| Compound | Space group | Case | Theory | Remark | Result |
|---|---|---|---|---|---|
| Ba2Nb5O9 | P4/mmm | Fe substituting for Nb (4-fold site), 1 in 10 | DFT (r2SCAN) | - | lattice constant a 4.156 Å; lattice constant c 12.21 Å; mean distance from the doped site to its 4 nearest neighbours 2.072 Å; change in volume per atom -1.403 % |
| orthorhombic InS | Pnnm | Bi substituting for In, 6.25% Bi | DFT (PBEsol) | - | lattice constant a 4.079 Å; lattice constant b 11.18 Å; lattice constant c 3.956 Å; mean distance from the doped site to its 4 nearest neighbours 2.784 Å; change in volume per atom -2.151 % |
| TiTa3Nb2C3 | P3m1 | - | DFT (r2SCAN) | - | lattice constant a 3.104 Å; lattice constant c 14.86 Å |
| magnesium boron nitride (Mg3BN3) | #123 | In_B, 1 in 8 | DFT (r2SCAN) | - | lattice constant a 3.084 Å; lattice constant c 8.071 Å; mean distance from the doped site to its 2 nearest neighbours 1.922 Å; change in volume per atom 2.826 % |
| TiCu2Al | Fm-3m | Zn substituting for Ti, 1 in 8 | DFT (r2SCAN) | - | lattice constant a 5.972 Å; mean distance from the doped site to its 8 nearest neighbours 2.527 Å; change in volume per atom -0.401 % |
| Pd2Ge | I4/mmm | Zn substituting for Ge, 1 in 8 | DFT (r2SCAN) | - | lattice constant a 4.110 Å; lattice constant c 5.807 Å; mean distance from the doped site to its 8 nearest neighbours 2.545 Å; change in volume per atom -0.537 % |
| A15 V3Al | - | In_Al, 25% In | DFT (r2SCAN) | - | lattice constant a 4.828 Å; mean distance from the doped site to its 12 nearest neighbours 2.800 Å; change in volume per atom 2.843 % |
| Hf2Ti2Cr3N7 | R3m | - | DFT (r2SCAN) | doubtful | lattice constant a 3.070 Å; lattice constant c 50.74 Å |